Calculated properties

When MgCd2ZnTe4 (space group P3m1, no. 156) is calculated with HSE06@PBE, the calculated Eg^dir is 1.834 eV.